First-principles data

Crystal & Symmetry & Theory & Average DOS within approximately ±0.2 eV of the Fermi level [states/eV per atom] & Mean magnitude of the group velocity on the Fermi surface [10⁵ m/s] \\
\hline
CoNiZnGe & I-4m2, #119 & MVS & 0.570 & 4.276 \\